With r2SCAN, we obtain for the S_Se defect (next to 1 Hf and 2 Ta) in a sheet of HfTaPtSe6 (1-in-18 replacement) an electron work function of 4.63 eV.
Calculations on the (001) surface of rock-salt ScN in Fm-3m (6.7 Å film) with PBEsol (remark: doubtful: the gap is so narrow that the bands may be crossed or inverted) yield a calculated band-gap energy of 0.07 eV. Experimentally, bulk ScN (Fm-3m) has a band gap of 0.9 eV.
Calculations on Ba4ScSbTa2O12 in P4/mmm with PBEsol yield an average DOS within approximately ±0.4 eV of the Fermi level of 0.131 states/eV per atom.
With PBE, we obtain for a neutral C vacancy (next to 1 Si and 3 W) in WSiC2 in P63mc (32-atom cell) an average DOS within approximately ±0.4 eV of the Fermi level of 0.403 states/eV per atom.
Calculations on the PtNiSi2 (0 1 0) surface in Pmc21 (film thickness 5.9 Å) with PBE yield an average DOS within approximately ±0.2 eV of the Fermi level of 0.634 states/eV per atom.
Calculations on the θ-Al2O3 (0 0 1) surface (film thickness 11.0 Å) with MACE-MPA-0 (machine-learned potential) yield a surface energy per unit area of 1.35 J/m². In experiments on Al2O3 (phase not stated), the mean surface energy is 0.905 J/m² (face).
Calculations on the ordered GaP0.2As0.8 (11-20) surface in R3m (film thickness 7.9 Å) with PBE yield an EA of 4.00 eV.
With HSE06@PBE, we obtain for the neutral Si_i defect in GeSi2N4 in I-42d (28-atom host supercell) a calculated electronic gap between occupied and empty levels of 1.505 eV.